Calculated properties

crystalline CrNi on amorphous ZrO2 with 2 O/nm² between them by DFT (r2SCAN) (remark: a learned potential made the glass) => workfunction of the detached gate metal 5.075 eV, unrelaxed work of separation 3.208 J/m2
W3Sc gate electrode on HfO2 by DFT (r2SCAN) (remark: a learned potential made the glass) => workfunction of the detached gate metal 3.200 eV, unrelaxed work of separation 3.675 J/m2
TcY gate electrode on Al2O3 by DFT (r2SCAN) (remark: a learned potential made the glass) => workfunction of the detached gate metal 2.867 eV, unrelaxed work of separation 3.282 J/m2
crystalline Hf3Cd gate electrode on Al2O3, with 4.5 interfacial O atoms per nm² by DFT (r2SCAN) (remark: a learned potential made the glass) => workfunction of the detached gate metal 3.906 eV, unrelaxed work of separation 2.843 J/m2